r2SCAN+rVV10 run on orthorhombic Sb₂Se₃, C_Se, 4c Wyckoff site, 3 Sb neighbors, mean distance 2.87 Å finished: minimum C–Se interatomic distance in charge state +4 = 1.83 Å, C off-site displacement, q = +4 = 3.24 Å, minimum C–Se interatomic distance in charge state +2 = 1.82 Å, C off-site displacement, q = +2 = 0.45 Å, minimum C–Sb interatomic distance in charge state -2 = 2.11 Å, C off-site displacement, q = -2 = 0.71 Å